Crystal  Symmetry  System  Functional  Remark  Principal ¹³C hyperfine value (smallest in size) [MHz]  Principal ¹³C hyperfine value (middle in size) [MHz]  Principal ¹³C hyperfine value (largest in size) [MHz]  Core-polarization part of the isotropic ¹³C hyperfine coupling [MHz]
C  Fd-3m  Ge on C's site next to a vacancy of C, charge +1, spin 1/2, about C2h symmetry, nucleus: C with 3 C at 1.51 to 1.52 Å and 1 Ge at 2.04 Å, 2.76 Å from the atom with the most spin, mean of 4 alike  HSE06  -  16.4  16.7  43.2  -9.86
3C-SiC  F-43m  Cu on Si's site, 3C polytype, charge +1, spin 1, about C3v symmetry, nucleus: C with 4 Si at 1.88 to 1.89 Å, 4.76 Å from the atom with the most spin, mean of 6 alike  HSE06  -  3.35  3.40  9.96  -2.29
HfZrO4  Pc  C on O's site next to F on O's site, polar orthorhombic phase, Hf and Zr in alternate (001) planes, charge 0, spin 1/2, on the O site with 1 Hf and 2 Zr at a mean 2.11 Å and the O site with 2 Hf and 2 Zr at a mean 2.19 Å, about C1 symmetry, nucleus: C with 2 Hf at 2.15 to 2.26 Å and 2 Zr at 2.20 to 2.22 Å, part of the defect and with the most spin  HSE06  this charge is never the stable one  -28.0  -29.2  146  -67.9
monoclinic ZrO2  P21/c  C on O's site next to C on O's site, charge -1, spin 1/2, on the O site with 4 Zr at a mean 2.21 Å and the O site with 3 Zr at a mean 2.09 Å, about C1 symmetry, nucleus: C with 1 C at 1.44 Å and 3 Zr at 2.17 to 2.26 Å, part of the defect and with the most spin  HSE06  this charge is never the stable one  -8.76  -9.76  76.6  -32.6